Calculated properties

Q: What does MACE-MPA-0 (machine-learned potential) give for TlAgMnSnCl6 in R3?
A: The bulk modulus is 30 GPa.

Q: What does r²SCAN give for Zr3AlTe in No. 63?
A: The bulk modulus is 81 GPa.

Q: What does SevenNet-0 (machine-learned potential) give for CeLuK2F8 in No. 123?
A: The bulk modulus is 52 GPa.

Q: What does HSE06 give for W2AlC in P63/mmc?
A: The bulk modulus is 231 GPa.

Q: What does PBEsol give for LaPd6Sb in No. 123?
A: The bulk modulus is 150 GPa.

Task: estimate the SevenNet-l3i5 (machine-learned potential) result for AgNi7 in R-3m.
Answer: bulk modulus 178 GPa

Q: What does SevenNet-l3i5 (machine-learned potential) give for Zr3VSi4C8 in No. 1?
A: The bulk modulus is 192 GPa.

Q: What does SevenNet-0 (machine-learned potential) give for CdCr2GeO6 in No. 146 (on the lattice of CdCr2SnO6)?
A: The bulk modulus is 124 GPa.

Task: estimate the r²SCAN result for VAu in R-3m.
Answer: bulk modulus 189 GPa

Task: estimate the PET-OMat-S (machine-learned potential) result for La5As4Sb in No. 139.
Answer: bulk modulus 61 GPa

Task: estimate the HSE06 result for Sr2HfO4 in No. 139 (at 15 GPa).
Answer: bulk modulus 199 GPa

Task: estimate the PBEsol result for CdTiSO6 in No. 163.
Answer: bulk modulus 144 GPa

Task: estimate the SevenNet-l3i5 (machine-learned potential) result for Mn3Cu2Zn3 in No. 71.
Answer: bulk modulus 114 GPa

Task: estimate the SevenNet-0 (machine-learned potential) result for La2AuCdSi2 in No. 187.
Answer: bulk modulus 73 GPa

Task: estimate the PET-OMat-S (machine-learned potential) result for pseudocubic Si3P4 in No. 215.
Answer: bulk modulus 71 GPa

Q: What does PET-OMat-S (machine-learned potential) give for NiFe8Pt in No. 65?
A: The bulk modulus is 164 GPa.

Task: estimate the MACE-MPA-0 (machine-learned potential) result for LuHfNi2Ga4 in No. 38.
Answer: bulk modulus 117 GPa

Task: estimate the PET-OMat-S (machine-learned potential) result for NaCoC4O4 in No. 119.
Answer: bulk modulus 17 GPa

Q: What does PBEsol give for NbMn8Co3 in No. 156?
A: The bulk modulus is 265 GPa.

Q: What does PBEsol give for Rh8Cu in I4/mmm?
A: The bulk modulus is 276 GPa.

Q: What does r2SCAN+D3(BJ) give for AgH4C2N3Se2 in P21/c?
A: The bulk modulus is 18 GPa.

Task: estimate the r²SCAN result for IrPd5Si3 in No. 119.
Answer: bulk modulus 190 GPa

Q: What does rVV10 give for PoSe2 in No. 12?
A: The bulk modulus is 35 GPa.

Task: estimate the MACE-MPA-0 (machine-learned potential) result for SrPtCuGe2 in I-4m2.
Answer: bulk modulus 72 GPa